hybrid DFT (HSE06) predicts that ZrV2O6 (Cm) has a sizes of the largest moments within atomic spheres (V) of 0.76 μB.
hybrid DFT (HSE06) gives tetragonal VCs2Cl4 (#139) a sizes of the largest moments within atomic spheres (V) of 2.52 μB.
hybrid DFT (HSE06) predicts that RbSrOs2O8 (C2/m) has a sizes of the largest moments within atomic spheres (Os) of 0.14 μB.
hybrid DFT (HSE06) predicts that monoclinic NbMnSr2O6 (#12) has a sizes of the largest moments within atomic spheres (Mn) of 3.30 μB.
hybrid DFT (HSE06) gives RaN2 (C2/c) a sizes of the largest moments within atomic spheres (N) of 0.26 μB.
hybrid DFT (HSE06) predicts that tetragonal VCrNa2N4 (#82) has a sizes of the largest moments within atomic spheres (Cr) of 0.87 μB and a sizes of the largest moments within atomic spheres (V) of 0.21 μB.
hybrid DFT (HSE06) gives trigonal Cr2NiPbO8 (#164) a sizes of the largest moments within atomic spheres (Ni) of 1.71 μB.
hybrid DFT (HSE06) gives inverse spinel nickel gallate (#91) a sizes of the largest moments within atomic spheres (Ni) of 1.70 μB.
hybrid DFT (HSE06) predicts that rhombohedral PaFeCo2O6 (#146) has a sizes of the largest moments within atomic spheres (Fe) of 4.04 μB and a sizes of the largest moments within atomic spheres (Co) of 2.57 μB.
hybrid DFT (HSE06) predicts that K4CoMo4O15 (P-1) has a sizes of the largest moments within atomic spheres (Co) of 2.63 μB.
hybrid DFT (HSE06) gives orthorhombic Mn2PrO5 (#55) (remark: 4f moments left out) a sizes of the largest moments within atomic spheres (Mn) of 3.28 μB.
hybrid DFT (HSE06) predicts that monoclinic TiAgF6 (#12) has a sizes of the largest moments within atomic spheres (Ag) of 0.67 μB.
hybrid DFT (HSE06) predicts that tetragonal FeLaBaO4 (#107) has a sizes of the largest moments within atomic spheres (Fe) of 3.94 μB and a sizes of the largest moments within atomic spheres (O) of 0.12 μB.
hybrid DFT (HSE06) gives triclinic CsMo4O28P7 (#2) a sizes of the largest moments within atomic spheres (Mo) of 0.42 μB.
hybrid DFT (HSE06) gives monoclinic TiMnO4 (#13) a sizes of the largest moments within atomic spheres (Mn) of 2.61 μB.
hybrid DFT (HSE06) predicts that trigonal GaMnTlF6 (#149) has a sizes of the largest moments within atomic spheres (Mn) of 4.29 μB.